Calculated properties

- amorphous In-Ga-Zn-O (In:Ga:Zn = 1:1:4), Zn atom (bonded to 3 O and 1 H; to 4 O without the defect; 2.00 Å from the defect) at an O vacancy holding two H (charge +2; as one H on metal and a hydroxyl; the missing O was bonded to 2 In and 2 Zn; nearest metals In at 1.9 Å, Zn at 2.1 Å, Zn at 2.2 Å, Ga at 3.1 Å and In at 3.2 Å): HSE06 on r2SCAN geometries (remark: such values missed their lab check; a learned potential made the glass) quadrupole coupling C_Q of ⁶⁷Zn 38.0 MHz
- molybdenum (100) (clean starting surface, added fluorine coverage 5.1 nm⁻²), recoil ejection of MoF from the surface, single trajectory, E_recoil = 7.331 eV, whole-group kick of MoF (shared ligands counted) outward along the surface normal, 9 Mo-Mo + 1 F-Mo anchoring bonds, Mo depth 1.48 Å below the highest atom, 0.79 nm² cell at 0 K: r2SCAN molecular dynamics rise of the MoF (at 15.75 fs) 0.53 Å, rise of the MoF (at 32.95 fs) 1.04 Å, rise of the MoF (at 52.31 fs) 1.53 Å, rise of the MoF (at 75.2 fs) 2.02 Å, rise of the MoF (at 104.62 fs) 2.53 Å, rise of the MoF (at 140.58 fs) 3.02 Å
- Ta in place of one Ti atom 1.3 Å below the Si-terminated C49-TiSi2(021) surface, axes a < c < b: rev-vdW-DF2 (remark: the real surface would probably be partly covered by its own adatoms) height of Ta above the clean surface's top atoms -1.32 Å, displacement of Ta from the lattice site 0.03 Å, distance from Ta to the nearest Si 2.58 Å, distance from Ta to the nearest Ti 3.27 Å, Bader charge of Ta 0.86 e, largest displacement of a host atom 0.05 Å
- (101) surface of α-cristobalite SiO2 with 4.9 Q³ silanols/nm², band of the bend of OH bonded to Hf and Si (mixed with the Si-O stretch of O bonded to Hf and Si; 2 modes per cell) at the reacting site after the step O-HfCl3* + MeNH2 → O-HfCl2(NHMe)* + HCl (earlier: HfCl4 binds at O-H and loses Cl as HCl), cell area 1.6 nm²: r2SCAN+rVV10 (remark: the product may have lower forms) share of the named motion in the band 38 %
- Ir(111) with a quarter monolayer of O adsorbed at fcc hollows in a (2×2) pattern, C atom (in C7H9; bonded to 3 C) of the adsorbed product of the step Ru(EtCp)2 → Ru(EtCp)* + EtCp*, θ = 0.98 nm⁻²: RPBE ΔSCF on r2SCAN+rVV10 geometries (remark: not checked against measurements; the product may have lower forms) core-level C 1s binding-energy shift (relative to C bonded to 3 C and Ru in gaseous Ru(EtCp)2, after adding the adsorbate-free surface's work function) -0.91 eV
- amorphous In-Ga-Zn-O (In:Ga:Zn = 2:3:1), O atom (bonded to 2 In and 1 Ga; 3.92 Å from the defect) at interstitial H (charge -1; as a hydroxyl; nearest metals Ga at 2.4 Å, Zn at 2.6 Å, In at 2.8 Å, Ga at 3.0 Å and Ga at 3.1 Å): r2SCAN (remark: not checked against measurements; a learned potential made the glass; metals trap two of the electrons, and in HSE06 such forms are almost never as stable as charge +1; includes a lasting rearrangement of the glass; without the cell's charged background, about 0.2 eV higher per unit of positive charge; with the core hole its sign may differ) initial-state O 1s binding-energy shift (relative to its element's mean in the defect-free film) -0.55 eV, initial-state O 1s binding-energy shift (relative to the same atom without the defect) -0.25 eV
- c-BN, vacant N site paired with a Mg substitutional on B, charge 0, atom: N with 3 B at 1.50 Å and 1 Mg at 1.91 Å, 1.9 Å from the defect: r2SCAN (remark: the vacancy's electrons may be shared out unevenly) Bader charge of N (ground state) -2.23 e, change in the Bader charge of N (from the perfect crystal) -0.04 e
- amorphous InZnO_x (In/Zn = 1/5), Zn atom (bonded to 4 O; 3.05 Å from the defect) at an O vacancy holding one H (charge -1; as H on metal; the missing O was bonded to 1 In and 3 Zn; nearest metals Zn at 1.8 Å, Zn at 2.0 Å, Zn at 2.2 Å, In at 2.7 Å and Zn at 3.0 Å): LAK on r2SCAN geometries (remark: such values missed their lab check; a learned potential made the glass; it may ionize in a larger cell; metals trap two of the electrons, and in HSE06 such forms are almost never as stable as charge +1; includes a lasting rearrangement of the glass) quadrupole coupling C_Q of ⁶⁷Zn 28.9 MHz
- 4H-SiC(0001), with one OH on each top Si atom, ordered monolayer of the aminosilane C10H16F9NSi (O-H* + R-SiMe2(NMe2) → O-SiMe2R* + HNMe2, R = 1H,1H,2H,2H-perfluorohexyl), 3.05 molecules/nm², 1 per cell: r2SCAN+rVV10 on rev-vdW-DF2 geometries (remark: this kind of calculation missed its lab check; on the hexagonally stacked one of this polytype's two terraces; such changes were mostly too negative; the uncoated slab has two close forms, which differ in work function) change in work function on coating (the step in the vacuum level, with no band bending) 1.40 eV
- NTa (P-62m), I interstitial defect, I on the N site with the host atom pushed off it, p(I2) = 1 bar, assuming no compound formation: r2SCAN (remark: not checked against measurements; the small cell strains the interstitial, raising its energy) log10 of the solubility in I atoms per host atom (100 °C) -179.2, log10 of the solubility in I atoms per host atom (400 °C) -101.6, log10 of the solubility in I atoms per host atom (800 °C) -65.6
- amorphous InGaO_x (In/Ga = 3/1), In atom (bonded to 6 O at 2.12 to 2.37 Å), pristine structure from quench run 8: HSE06 on r2SCAN geometries (remark: such values missed their lab check, which had only other elements; a learned potential made the glass) quadrupole coupling C_Q of ¹¹⁵In -141 MHz
- InP (F-43m) at 6.25% Y occupancy of the In site (1.2×10²¹ Y atoms per cm³), periodic impurities in the neutral charge state, lattice vectors from r2SCAN+rVV10 before doping: r2SCAN (remark: not checked against measurements) mean linear lattice strain if the cell were freed 0.448 %, linear lattice strain per dopant density 3.65 Å³, calculated change in the band gap from the dopants' lattice strain alone -0.078 eV
- (Na, Ga) co-doped layered hexagonal ZnO with 16.7% Na and 16.7% Ga on the cation sites, layers held flat, σ = 0, single SQS configuration, Zn32Na8Ga8O48: HSE06 on r2SCAN+rVV10 geometries (remark: not checked against measurements) highest filled level relative to the wurtzite phase's (aligned at the anions) -0.29 eV, lowest empty level relative to the wurtzite phase's (aligned at the anions) 0.10 eV
- Al0.75Sc0.25N in the flat-layer P6_3/mmc-type hexagonal structure (planarity imposed), cation sites 6.25% occupied by Si and 2.08% vacant for charge neutrality, in-plane lattice fixed to that of wurtzite (0001) at +2% biaxial strain, one Al32Sc12Si3N48 special quasirandom structure: PBEsol (remark: not checked against measurements) lattice constant a 3.283 Å, lattice constant c 4.375 Å
- OZn, Ir substitutional on Zn, net spin moment: 2 μB for charge +1, 3 μB for charge 0: r2SCAN (remark: one charge would lose its carrier to a band; one vibration describes it poorly; such values missed their lab check) Huang Rhys factor (charge +1, from the geometry of charge 0) 28, effective phonon energy (charge +1, along the +1/0 configuration coordinate) 30 meV, effective phonon energy (charge 0, along the +1/0 configuration coordinate) 25 meV, emission width at 0 K (hole capture at charge 0) 0.29 eV
- Al2Cu (I4/mcm), Ca diffusing by the vacancy mechanism, Al-site substitutional–vacancy pair, vacancy also on the Al site: optB86b-vdW on r2SCAN geometries (remark: the same calculation in r2SCAN missed its lab check; an upper bound) activation energy of diffusion at a fixed vacancy concentration 0.44 eV